Computed values

## ZnO, C_O, charge +1, spin 3/2, about C3v symmetry, nucleus: Zn with 3 O at 1.93 to 1.94 Å and 1 C at 2.14 Å, 2.14 Å from the atom with the most spin, mean of 3 alike
HSE06 results
remark: this charge is never the stable one; the isotropic part lacks core polarization
zinc-67 hyperfine interaction along the principal axis of weakest coupling: -4.71 MHz
middle ⁶⁷Zn A-tensor principal value (ordered by magnitude): -4.90 MHz
⁶⁷Zn principal hyperfine coupling constant (largest in magnitude): 8.16 MHz

## GaN, Zn_Ga, charge 0, spin 1/2, about Cs symmetry, nucleus: Zn with 4 N at 1.98 to 2.15 Å, part of the defect, 2.15 Å from the atom with the most spin
HSE06 results
remark: the isotropic part lacks core polarization
zinc-67 hyperfine interaction along the principal axis of weakest coupling: -36.8 MHz
middle ⁶⁷Zn A-tensor principal value (ordered by magnitude): -59.0 MHz
⁶⁷Zn principal hyperfine coupling constant (largest in magnitude): -60.1 MHz

## ZnGaInO4 [P2/m], V_O–N_O center, Ga and Zn ordered in rows, charge 0, spin 1/2, on the O site with 2 Ga and 2 Zn at a mean 1.99 Å and the O site with 2 Ga and 2 Zn at a mean 2.03 Å, about C1 symmetry, nucleus: Zn with 4 O at 1.96 to 2.17 Å, 3.32 Å from the atom with the most spin
HSE06 results
remark: this charge is never the stable one; the isotropic part lacks core polarization
zinc-67 hyperfine interaction along the principal axis of weakest coupling: 82.0 MHz
middle ⁶⁷Zn A-tensor principal value (ordered by magnitude): 84.4 MHz
⁶⁷Zn principal hyperfine coupling constant (largest in magnitude): 96.5 MHz

## Si, Zn_Si–N_Si center, charge 0, spin 1/2, about Cs symmetry, nucleus: Zn with 3 Si at 2.39 to 2.48 Å and 1 N at 2.40 Å, part of the defect, 2.48 Å from the atom with the most spin
HSE06 results
remark: the isotropic part lacks core polarization
zinc-67 hyperfine interaction along the principal axis of weakest coupling: -6.28 MHz
middle ⁶⁷Zn A-tensor principal value (ordered by magnitude): -34.1 MHz
⁶⁷Zn principal hyperfine coupling constant (largest in magnitude): -38.0 MHz

## Si2N2O [Cmc2_1], Zn_Si, charge -1, spin 1/2, about C1 symmetry, nucleus: Zn with 1 O at 1.85 Å and 3 N at 1.91 to 2.03 Å, part of the defect, 2.03 Å from the atom with the most spin
HSE06 results
remark: the isotropic part lacks core polarization
zinc-67 hyperfine interaction along the principal axis of weakest coupling: -11.1 MHz
middle ⁶⁷Zn A-tensor principal value (ordered by magnitude): -13.3 MHz
⁶⁷Zn principal hyperfine coupling constant (largest in magnitude): -21.4 MHz